Computed values

compound, space group, system, functional, remark, result
SnIn3, I4/mmm, "(100) facet, 9.4-Å-thick slab", HISS, -, workfunction 4.10 eV
HgCd4SeTe4, Cm, "(010) facet, 4.5-Å-thick slab", TM, doubtful: it includes the strain energy of another functional's geometry, surface energy γ 0.24 J m⁻²
SbAs3Ag4Se8, R-3m, -, DFT-LDA, -, density of states within about 0.4 eV of the Fermi energy 0.191 states/eV per atom
NiMoB2, P21/m, "(010) facet, 7.6-Å-thick slab", MACE-MPA-0 (machine-learned potential), -, surface energy γ 3.23 J m⁻²
Cu5Rh, C2/m, "(010) facet, 7.3-Å-thick slab", HSE, -, calculated E_gap 0.00 eV
Tl5Br4I, C2/m, "(100) facet, 20.3-Å-thick slab", HSE, -, calculated E_gap 3.03 eV
Pd9Zr2Ge, P4/mmm, "Sc substitutional on Zr, 1 out of 4", TM, "doubtful: the average over energy may be far from the value at the Fermi level itself, and can even change the other way", density of states within about 0.4 eV of the Fermi energy 0.266 states/eV per atom
RbC3O3, C2/m, "neutral C vacancy (site 2 of 2), 28-atom supercell", r²SCAN, -, calculated largest Eg near the Fermi energy 2.018 eV; calculated E_LUMO − E_HOMO 0.723 eV